Calculated properties

## gaseous 4-MeC6H4NH2, name: 4-methylaniline
binary-encounter-Bethe (BEB) theory on G0W0 levels//ωB97X-D3(BJ) results
remark: this method missed its lab check
maximum total EI cross section: 20.1 Å²

## gaseous SnH2(OMe2), name: (dimethyl ether)dihydridotin
binary-encounter-Bethe (BEB) theory on G0W0 levels//ωB97X-D3(BJ) results
remark: this method missed its lab check
maximum total EI cross section: 13.5 Å²

## gaseous Cu(nacnac)(NCMe), name: (acetonitrile)(N,N'-dimethyl-2,4-pentanediiminato)copper
binary-encounter-Bethe (BEB) theory on Hartree-Fock orbitals with an ωB97M-V threshold results
remark: not checked against measurements
maximum total EI cross section: 28.7 Å²
energy of the electron-impact ionisation cross-section maximum: 86 eV

## gaseous YHCl2, name: dichlorohydridoyttrium
binary-encounter-Bethe (BEB) theory on G0W0 levels//ωB97X-D3(BJ) results
remark: not checked against measurements
maximum total EI cross section: 12.1 Å²
energy of the electron-impact ionisation cross-section maximum: 66 eV

## gaseous AlCl2(OH), name: dichloro(hydroxo)aluminium
binary-encounter-Bethe (BEB) theory on Hartree-Fock orbitals with an ωB97M-V threshold results
remark: this method missed its lab check
maximum total EI cross section: 9.96 Å²

## gaseous InH(NEt2), name: (diethylamido)hydridoindium
binary-encounter-Bethe (BEB) theory on Hartree-Fock orbitals with an ωB97M-V threshold results
remark: this method missed its lab check
maximum total EI cross section: 17.6 Å²

## gaseous RuO2Br2, name: dibromodioxoruthenium
binary-encounter-Bethe (BEB) theory on G0W0 levels//ωB97X-D3(BJ) results
remark: not checked against measurements
maximum total EI cross section: 15.6 Å²
energy of the electron-impact ionisation cross-section maximum: 75 eV

## gaseous Sn(acac), name: (acetylacetonato)tin
binary-encounter-Bethe (BEB) theory on G0W0 levels//ωB97X-D3(BJ) results
remark: this method missed its lab check
maximum total EI cross section: 20.2 Å²

## gaseous CH2FCH2F, name: 1,2-difluoroethane
binary-encounter-Bethe (BEB) theory on G0W0 levels//ωB97X-D3(BJ) results
remark: this method missed its lab check
maximum total EI cross section: 7.30 Å²

## gaseous NClBr2, name: dibromochloroamine
binary-encounter-Bethe (BEB) theory on Hartree-Fock orbitals with an ωB97M-V threshold results
remark: this method missed its lab check
maximum total EI cross section: 12.3 Å²

## gaseous PdMe2(PMe3), name: dimethyl(trimethylphosphine)palladium
binary-encounter-Bethe (BEB) theory on G0W0 levels//ωB97X-D3(BJ) results
remark: not checked against measurements
maximum total EI cross section: 28.7 Å²
energy of the electron-impact ionisation cross-section maximum: 70 eV

## gaseous BCl2(OiPr), name: dichloro(isopropoxy)borane
binary-encounter-Bethe (BEB) theory on G0W0 levels//ωB97X-D3(BJ) results
remark: this method missed its lab check
maximum total EI cross section: 18.2 Å²

## gaseous Zr(tBu)Cl3, name: (tert-butyl)trichlorozirconium
binary-encounter-Bethe (BEB) theory on G0W0 levels//ωB97X-D3(BJ) results
remark: not checked against measurements
maximum total EI cross section: 26.2 Å²
energy of the electron-impact ionisation cross-section maximum: 70 eV

## gaseous Pt(CO)2(NH3), name: amminedicarbonylplatinum
binary-encounter-Bethe (BEB) theory on G0W0 levels//ωB97X-D3(BJ) results
remark: not checked against measurements
maximum total EI cross section: 17.4 Å²
energy of the electron-impact ionisation cross-section maximum: 79 eV

## gaseous Zn(OH), name: hydroxozinc
binary-encounter-Bethe (BEB) theory on Hartree-Fock orbitals with an ωB97M-V threshold results
remark: this method missed its lab check
maximum total EI cross section: 4.87 Å²

## gaseous ZrCp2Cl, name: chlorobis(cyclopentadienyl)zirconium
binary-encounter-Bethe (BEB) theory on G0W0 levels//ωB97X-D3(BJ) results
remark: not checked against measurements
maximum total EI cross section: 33.1 Å²
energy of the electron-impact ionisation cross-section maximum: 69 eV